Simulation summary

ordered Ge0.5Sn0.5O2 (Cmmm) by GGA-PBEsol (remark: doubtful) => average high-frequency dielectric constant 4.646
MgSiO3 (Cm), at 10 GPa by GGA-PBEsol => electron effective mass m* 0.39 m_e
CoNi4Si10 (Immm), -2% biaxial strain in the (100) plane by GGA-PBEsol => cell volume per atom 12.6 Å3/atom
AuFeOTe (Cmme) by GGA-PBEsol (remark: doubtful: it includes the strain energy of another functional's geometry) => formation enthalpy -0.30 eV per atom